At the TASK level, Mg5S3Te2 (space group Immm, No. 71) shows a calculated E_g (direct) of 2.202 eV.
According to PET-OMAD-S (machine-learned potential), Pt4AgPdGe2 (space group Cm, No. 8) has a lowest q = 0 optical phonon frequency ν_opt (minus sign if imaginary) of 44.12 1/cm.
According to EV93, C16H8N2 (space group P-1, No. 2) (pressure: 1 GPa) has a harmonic mean of the directional hole effective masses of 2.982 m0.
According to DFT-HSE06, 2H delafossite YCuO2 (under biaxial strain of -4.5% in the (0001) plane) has a perpendicular strain ε_⊥ along the (0001) normal of 2.785 %.
At the DFT-PBEsol level, IrCo (space group I41/amd, No. 141) shows a cell length a of 3.622 Å, a c-axis lattice parameter of 7.417 Å, a crystallographic density D_x of 17.15 g/cm^3 and a mean nearest-neighbour distance of 2.561 Å.
According to DFT-r2SCAN, Ti2TaNbNi2Si10 (space group I4/mmm) has an electronic density of states near the Fermi level (within about 0.4 eV) of 0.379 states/eV per atom.
According to DFT-PBEsol, monoclinic BaBiO3 (space group C2/m) (+5.4% shear strain between [010] and [100]) has an energy relative to the unstrained structure of 5.280 meV atom⁻¹ and a shear component of the stress tensor of 2.063 GPa.
According to PBEsol+DMFT, FeCo2Ga (space group Fm-3m, No. 225) (under biaxial strain of +0.8% in the (001) plane) has a largest screened d-shell local moment in the paramagnetic phase of 2.589 Bohr magnetons and a max. instantaneous d moment of 2.792 Bohr magnetons.
According to DFT-r2SCAN, PdAg2S (space group Cmcm) has a calculated band gap of 0.00 eV.
At the DFT-HSE06 level, VPd6Au2 (space group C2/m) (+3% shear strain between [001] and [010]) shows a calculated band gap of 0.00 eV.
At the PBEsol+D3(BJ) level, Pb2Cd4Se3Te3 (space group Cm, No. 8) shows a CBM effective mass of 0.31 m0.
According to SevenNet-l3i5 (machine-learned potential), Ca2SF2 (space group P-3m1, No. 164) has a bulk modulus of 61 GPa.
According to PBEsol+DMFT, Ti3O (space group R32, No. 155) has a largest screened d-shell local moment in the paramagnetic phase of 0.131 Bohr magnetons, a max. instantaneous d moment of 1.624 Bohr magnetons and a quasiparticle mass renormalisation of 1.247.
At the HSE06+D3 level, fcc Ar (space group Fm-3m, No. 225) (pressure: 6 GPa) shows a CBM effective mass of 0.47 m0. In experiments on Ar (solid, Fm-3m) at ambient pressure, the electron mass is 0.5 m_e (from Wannier series of Xe impurity, impurity exciton spectra).
At the DFT-PBEsol level, Ba3FeSn2O9 (space group P-3m1, No. 164) (uniaxial [11-20] strain of -1.6%) shows a total magnetic moment per atom of 0.27 μ_B/atom.
According to DFT-HSE06, Rb2NaSbO4 (space group I-4) has a calculated band gap of 4.44 eV.
According to DFT-r2SCAN, Mn4Co3Ni (space group I4/mmm) has a ΔE_f of -0.21 eV atom⁻¹.
According to DFT-r2SCAN, BaCu2S2 (space group I4/mmm, No. 139) (under +3.6% shear between [001] and [100]) (remark: doubtful: the differences between the cells may be largely numerical noise or rounding) has a lowest q = 0 optical phonon frequency ν_opt (minus sign if imaginary) of 66.54 1/cm.
At the PBEsol+SOC level, LiMnI4 (space group P2/m) shows an electronic density of states near the Fermi level (within about 0.2 eV) of 0.422 states/eV per atom, a maximum local spin moment of 3.882 Bohr magnetons and a maximum absolute m_orb over all atomic sites of 0.098 Bohr magnetons.
At the r²SCAN+D3(BJ) level, MoReS4 (space group P-3m1) (at 1.5 GPa) shows an electronic density of states near the Fermi level (within about 0.4 eV) of 0.513 states/eV per atom.
At the DFT-r2SCAN level, CoAg3Al3 (space group R3m, No. 160) shows an electronic density of states near the Fermi level (within about 0.2 eV) of 0.339 states/eV per atom and a maximum local spin moment of 1.706 Bohr magnetons.
According to GW (G0W0@HSE06), K4Na2SbBi (space group P-6m2, No. 187) (-3.6% axial strain along [1-100] at fixed cross-section) has a calculated band gap of 0.91 eV.
At the rVV10 level, Pd2Se3 (space group R-3m, No. 166) shows a ΔE_f of -0.22 eV atom⁻¹.
At the MACE-MPA-0 (machine-learned potential) level, SbN3 (space group R3, No. 146) shows a cell volume per atom of 14.4 Å³/atom.